Calculated properties

An In atom (neighbours O at 2.06, 2.11, 2.20, 2.20, 2.44 and 2.45 Å; nearest metal Zn at 2.98 Å; 2.29 Å from the defect) at an O vacancy (charge +1; the missing O was bonded to 1 In, 1 Ga and 2 Zn; nearest metals Ga at 1.8 Å, Zn at 2.1 Å, In at 2.3 Å, Zn at 2.7 Å and Ga at 3.5 Å) in InGaZnO₄ quenched into the amorphous state at 270 K ps⁻¹ was studied in HSE06 on r²SCAN geometries (remark: not checked against measurements; a learned potential made the glass; it may ionize in a larger cell; this method's Ga and In couplings were 30 to 70% too small in two measured radicals; the isotropic part lacks core polarization; this form is never the stable one in HSE06), where its isotropic ¹¹⁵In hyperfine coupling equals 140 MHz, its principal ¹¹⁵In hyperfine value (smallest in size) equals 132 MHz, its principal ¹¹⁵In hyperfine value (middle in size) equals 133 MHz and its principal ¹¹⁵In hyperfine value (largest in size) equals 156 MHz.